Simulation summary

| Compound | Symmetry | System | Functional | Remark | Heat of formation [eV atom⁻¹] |
|---|---|---|---|---|---|
| Ga4Se3S | Cm | sheet, 1 layer | rev-vdW-DF2 | - | -0.56 |
| V4SbSe8 | F-43m, #216 | - | PET-OMat-S (machine-learned potential) | - | -0.59 |
| PtSSe | C2/m, #12 | isolated sheet, 1 layer thick | BEEF-vdW | doubtful: it includes the strain energy of another functional's geometry | -0.28 |
| Sn8PtNi7 | P-3m1, #164 | - | BEEF-vdW | doubtful: it includes the strain energy of another functional's geometry | -0.25 |
| HfTeSCl2 | Cm | - | DFT-LDA | doubtful: it includes the strain energy of another functional's geometry | -1.40 |
| Ti5Rh4Pt | P4/mmm | - | DFT (PBEsol) | - | -0.77 |
| NbMo2SSe5 | Cm | sheet, 1 layer | r²SCAN+D3(BJ) | - | -0.78 |
| SiSn | Pnnm, #58 | - | HSE06 hybrid DFT | - | 0.12 |
| Pb2SnFe2V | Amm2, #38 | - | r2SCAN meta-GGA | - | 0.20 |
| LuRa2SbO6 | Fm-3m, #225 | - | HSE06 hybrid DFT | - | -2.67 |
| CuCoHf2Ge2 | P3m1, #156 | - | r2SCAN meta-GGA | - | -0.60 |
| WMoZrO8 | Cc, #9 | - | DFT (PBEsol) | - | -2.49 |
| LiCsI2 | P4/nmm, #129 | - | r²SCAN+rVV10 | doubtful: it includes the strain energy of another functional's geometry | -1.78 |
| LaGe3 | R-3m, #166 | - | SevenNet-l3i5 (machine-learned potential) | - | -0.50 |
| TlSe-type GaInTe2 | - | - | r2SCAN meta-GGA | - | -0.36 |
| La2Ru4Al3InB2 | I4mm | - | DFT (PBEsol) | - | -0.56 |
| Bi3La4Mg4SbO2 | Amm2, #38 | - | TM | doubtful: it includes the strain energy of another functional's geometry | -1.33 |
| Zn4YCa | Immm, #71 | - | DFT-LDA | doubtful: it includes the strain energy of another functional's geometry | -0.34 |
| Sc2Sr2O5 | C2/m, #12 | - | r²SCAN+rVV10 | - | -3.47 |
| AlAuAg7GeSb | Cm, #8 | - | PET-OMAD-S (machine-learned potential) | - | -0.01 |
| BiTe2Br4 | P-1 | sheet, 1 layer | r²SCAN+D3(BJ) | - | -0.59 |
| Zn3PdY3Ge2 | P-62m, #189 | - | r2SCAN meta-GGA | - | -0.82 |
| CaZnIn2N2 | Imma | - | r2SCAN meta-GGA | - | -0.15 |
| Ga4CaO7 | C2/c, #15 | - | MS-PBEl | doubtful: it includes the strain energy of another functional's geometry | -2.06 |
| ScPtSn | P-62m | - | TM | doubtful: it includes the strain energy of another functional's geometry | -1.04 |
| TiVMoCo | F-43m | - | TM | doubtful: it includes the strain energy of another functional's geometry | -0.19 |
| PtSnTiS4Se2 | Cm, #8 | - | DFT-LDA | doubtful: it includes the strain energy of another functional's geometry | -0.78 |
| CeH2P2O6 | P-3m1, #164 | isolated sheet, 1 layer thick | MACE-MPA-0+D3(BJ) (machine-learned potential) | - | -2.24 |
| Bi2In6Au | P2/m, #10 | - | DFT (PBEsol) | - | -0.02 |
| WSeTe | C2/m, #12 | isolated sheet, 1 layer thick | MACE-MPA-0 (machine-learned potential) | doubtful: it includes the strain energy of another functional's geometry | -0.34 |
| MgCdHg4Zn2Te8 | Cm | - | r2SCAN meta-GGA | - | -0.42 |
| CrSeI | P2_1/m, #11 | isolated sheet, 1 layer thick | r²SCAN+rVV10 | - | -0.80 |